Simulation summary

With DFT-r2SCAN, we obtain for Cs2Dy4O7 [P-31m, No. 162] a volume of 18.3 Å³/atom.